Calculated properties

formula; symmetry; theory; remark; mixing energy relative to BiInO3 and BiInS3 in the R-3 structure [meV/atom]
Bi2 In2 O1 S5; P1, no. 1; r2SCAN+D3(BJ); doubtful: it includes the strain energy of another functional's geometry; 39.51